First-principles data

Compound & Space group & Method & Average volume per atom [Å³/atom] \\
\hline
CeRhTe & F-43m & r2SCAN meta-GGA & 24.7 \\